DFT results

Crystal & Symmetry & Case & Functional & Result \\
\hline
orthorhombic LaMg14Ni & Amm2 & - & r2SCAN & mean Bader effective charge QB of La 0.55 e; mean Bader effective charge QB of Ni -3.62 e \\
hexagonal ScZrCSe & P6_3mc & - & r2SCAN & zz component of the Sc electric-field-gradient tensor in its principal axis system 0.39 ×10²¹ V/m²; asymmetry parameter of the electric field gradient at Sc 0.00; abs(CQ) for Sc 2.08 MHz; highest Sc NQR frequency 0.446 MHz; zz component of the Zr electric-field-gradient tensor in its principal axis system 0.91 ×10²¹ V/m²; asymmetry parameter of the electric field gradient at Zr 0.00 \\
orthorhombic Sr3RuN3 & Cmcm & - & r2SCAN & average spin moment per Ru atom including induced moments 1 Bohr magnetons \\
trigonal NaNpSnBr6 & P-31c & - & r2SCAN+U & E_f -1.51 eV atom⁻¹ \\
hexagonal Y3NiAg2In3 & P-62m & - & r2SCAN & Y 4d PDOS at EF (states/eV/Y atom) 0.84; Ni 3d PDOS at EF (states/eV/Ni atom) 0.43; Ag 4d PDOS at EF (states/eV/Ag atom) 0.050; In 5s PDOS at EF (states/eV/In atom) 0.027; In 5p PDOS at EF (states/eV/In atom) 0.49 \\
orthorhombic La4SiO8 & Pnma & - & r2SCAN with spin–orbit coupling & spin splitting of the valence band 0.00 meV; valence-band spin-splitting constant 0.00 eV Å; CB spin splitting 0.00 meV; linear spin-splitting coefficient of the conduction band 0.00 eV Å \\
cubic LaMgZnAl & F-43m & - & r2SCAN & interband imaginary permittivity ε″ at 0.5 eV 103; interband imaginary permittivity ε″ at 0.75 eV 67; interband imaginary permittivity ε″ at 1 eV 35; interband imaginary permittivity ε″ at 1.25 eV 18; interband imaginary permittivity ε″ at 1.5 eV 15; interband imaginary permittivity ε″ at 2 eV 25 \\
C24H20Cd2Cl2N12O2 & P-1 & - & r2SCAN+rVV10 & mean Bader basin volume V_Bader of Cd 15.9 Å^3; mean Bader basin volume V_Bader of C 10.1 Å^3; mean Bader basin volume V_Bader of O 22.7 Å^3; mean Bader basin volume V_Bader of N 14.2 Å^3; mean Bader basin volume V_Bader of H 5.4 Å^3; mean Bader basin volume V_Bader of Cl 35.5 Å^3 \\
orthorhombic K2CuVS4 & Fddd & - & r2SCAN+rVV10 & electron effective mass m* 2.90 m0 \\
Na2HgPtI6 & P1 & - & r2SCAN+rVV10 & cell volume per atom 36.1 A^3/atom \\
tetragonal Ca5Ag2Sb & I4/mcm & 121Sb Mössbauer spectroscopy & r2SCAN & Sb IS vs. InSb 1.06 mm/s; eQV_zz(Sb) -0.77 mm/s; zz component of the Sb electric-field-gradient tensor in its principal axis system 1.75 ×10²¹ V/m²; asymmetry parameter of the electric field gradient at Sb 0.00 \\
monoclinic Ca2NpMoO6 & P2_1/c & - & r2SCAN+U & abs(CQ) for Mo 0.754 MHz; highest Mo NQR frequency 0.212 MHz \\